DFT results

formula  space group  theory  formation energy [eV per atom]
TiV  I41/amd  MACE-MPA-0 (machine-learned potential)  0.11